Computed values

We ran r²SCAN0+SOC on BaScSe$_{2}$F (P4/mmm) and found that its calculated electronic band gap is 2.7 eV. We ran evGW@r²SCAN on Cs$_{2}$KCl$_{3}$ (P$\bar{3}$m1) and found that its calculated electronic band gap is 8.6 eV. We ran TASK on MgSnSiO$_{5}$ (Cc) and found that its calculated electronic band gap is 5.2 eV. We ran HSEsol on Y$_{2}$TeH$_{4}$ (R$\bar{3}$m) and found that its calculated electronic band gap is 1.7 eV.